amorphous In-Ga-Zn oxide (In:Ga:Zn = 1:4:1), O atom (bonded to 2 Ga and 1 Zn; 2.56 Å from the defect) at interstitial H (charge -1; as H on metal; nearest metals Ga at 1.7 Å, Zn at 1.8 Å, Ga at 2.8 Å, Ga at 3.0 Å and Ga at 3.1 Å); HSE06 on r²SCAN geometries (remark: such values missed their lab check; a learned potential made the glass; usually not the lowest form at this charge; the sign means little, as η is near 1); ¹⁷O quadrupole coupling C_Q (eQV_zz/h) 5.30 MHz
amorphous In-Ga-O with In:Ga = 1:2, O atom (bonded to 3 Ga; 3.09 Å from the defect) at interstitial H (charge +1; as a hydroxyl; nearest metals Ga at 2.3 Å, Ga at 2.5 Å, Ga at 2.6 Å, In at 2.8 Å and In at 2.9 Å); r²SCAN (remark: such values missed their lab check; a learned potential made the glass); ¹⁷O quadrupole coupling C_Q (eQV_zz/h) 5.37 MHz; quadrupole asymmetry parameter η 0.43
amorphous oxide with a metal composition of In:Ga:Zn = 2:3:1, O atom (bonded to 1 In and 3 Ga at 1.88 to 2.30 Å), defect-free, melt-quenched sample 5; r²SCAN with semicore states (remark: such values missed their lab check; a learned potential made the glass); ¹⁷O quadrupole coupling C_Q (eQV_zz/h) -2.16 MHz
amorphous oxide with a metal composition of In:Ga:Zn = 3:2:1, O atom (bonded to 3 In and 1 Zn; 2.54 Å from the defect) at interstitial H (charge -1; as a hydroxyl; nearest metals In at 2.4 Å, Zn at 2.4 Å, In at 2.5 Å, Ga at 2.6 Å and In at 3.1 Å); r²SCAN (remark: such values missed their lab check; a learned potential made the glass; metals trap two of the electrons, and in HSE06 such forms are almost never as stable as charge +1); ¹⁷O quadrupole coupling C_Q (eQV_zz/h) 1.79 MHz; quadrupole asymmetry parameter η 0.66